First-principles data

| Formula | Case | Method | Remark | Q$_{Bader}$(adsorbate), net [e] | ΔΦ [eV] |
|---|---|---|---|---|---|
| thiophene adsorbed on Ru(0001), with a quarter layer of O in hcp hollows (2×2) | coverage 0.99 per nm², intact | r²SCAN+rVV10 | partly dissociated, with a bond stretched by over 18%; a bond of the surface opens | 0.40 | -0.75 |